Calculated properties

- Al3Se8Tl5 (No. 111): r²SCAN+rVV10 minimum Al–Se interatomic distance 2.42 angstrom, minimum Tl–Se interatomic distance 2.66 angstrom, distance between nearest thallium atoms 3.26 angstrom
- C18H24CuN12O10V2 (No. 2): r²SCAN+rVV10 minimum N–H interatomic distance 1.02 angstrom, minimum C–H interatomic distance 1.07 angstrom, minimum C–N interatomic distance 1.32 angstrom, distance between nearest oxygen atoms 1.44 angstrom, minimum V–O interatomic distance 1.61 angstrom, minimum Cu–N interatomic distance 1.99 angstrom
- C28H22N2O18Sm2 (P-1): r²SCAN+rVV10 minimum H–O interatomic distance 0.97 angstrom, minimum H–C interatomic distance 1.08 angstrom, minimum C–O interatomic distance 1.24 angstrom, distance between nearest carbon atoms 1.36 angstrom, minimum N–C interatomic distance 1.36 angstrom, minimum Sm–O interatomic distance 2.39 angstrom
- Mg2RuSc (No. 99): r²SCAN minimum Sc–Ru interatomic distance 2.68 angstrom, minimum Mg–Ru interatomic distance 2.76 angstrom, distance between nearest magnesium atoms 3.10 angstrom
- CuGd2Si3 (No. 69): r²SCAN minimum Cu–Si interatomic distance 2.26 angstrom, minimum Gd–Si interatomic distance 3.08 angstrom
- Y6RhTe2 (P-62m): r²SCAN+rVV10 minimum Y–Rh interatomic distance 2.83 angstrom, minimum Y–Te interatomic distance 3.23 angstrom
- Heusler CrRu2Sn: r²SCAN minimum Ru–Cr interatomic distance 2.68 angstrom, minimum Ru–Sn interatomic distance 2.68 angstrom
- CrMnB (C2/m): r²SCAN distance between nearest boron atoms 1.90 angstrom, minimum Mn–B interatomic distance 2.17 angstrom, minimum Cr–B interatomic distance 2.19 angstrom
- CSc2Y2 (No. 164): r²SCAN minimum Sc–C interatomic distance 2.32 angstrom, distance between nearest yttrium atoms 3.42 angstrom
- F5HfIn (No. 71): r²SCAN+rVV10 minimum Hf–F interatomic distance 1.97 angstrom, minimum In–F interatomic distance 3.03 angstrom
- FeV3 (No. 225): r²SCAN minimum V–Fe interatomic distance 2.54 angstrom, distance between nearest vanadium atoms 2.54 angstrom
- NbSn2Ti3 (No. 65): r²SCAN minimum Ti–Sn interatomic distance 2.81 angstrom, minimum Ti–Nb interatomic distance 2.88 angstrom
- AgBa2Pd2 (No. 15): r²SCAN minimum Pd–Ag interatomic distance 2.83 angstrom, minimum Ba–Pd interatomic distance 3.18 angstrom
- Sc3Te (No. 11): r²SCAN minimum Sc–Te interatomic distance 2.94 angstrom
- Ag6Cl12Ir (No. 148): r²SCAN+rVV10 minimum Ir–Cl interatomic distance 2.32 angstrom, minimum Ag–Cl interatomic distance 2.48 angstrom
- YAg2BiS4 (P2/m): r²SCAN minimum Ag–S interatomic distance 2.76 angstrom, minimum Y–S interatomic distance 2.76 angstrom, minimum Bi–S interatomic distance 2.81 angstrom
- As2CoSr (No. 129): r²SCAN minimum Co–As interatomic distance 2.33 angstrom, distance between nearest arsenic atoms 2.80 angstrom, minimum Sr–As interatomic distance 3.19 angstrom
- CaO8P2Si (No. 147): r²SCAN minimum P–O interatomic distance 1.50 angstrom, minimum Si–O interatomic distance 1.76 angstrom, minimum Ca–O interatomic distance 2.71 angstrom
- IrRhScZr (No. 216): r²SCAN minimum Sc–Ir interatomic distance 2.82 angstrom, minimum Sc–Rh interatomic distance 2.82 angstrom, minimum Zr–Rh interatomic distance 2.82 angstrom
- Al3Nb5 (No. 140): r²SCAN distance between nearest aluminum atoms 2.53 angstrom, distance between nearest niobium atoms 2.53 angstrom, minimum Nb–Al interatomic distance 2.75 angstrom
- HgI2InTl (No. 11): r²SCAN+rVV10 minimum Tl–Hg interatomic distance 3.14 angstrom, minimum In–I interatomic distance 3.31 angstrom
- MnP2S8 (No. 2): r²SCAN+rVV10 minimum P–S interatomic distance 2.02 angstrom, minimum Mn–S interatomic distance 2.33 angstrom
- Nb6RuZn (No. 200): r²SCAN distance between nearest niobium atoms 2.52 angstrom, minimum Nb–Ru interatomic distance 2.86 angstrom, minimum Nb–Zn interatomic distance 2.88 angstrom
- Al2InTi9 (No. 123): r²SCAN minimum Ti–Al interatomic distance 2.84 angstrom, distance between nearest titanium atoms 2.85 angstrom, minimum Ti–In interatomic distance 2.90 angstrom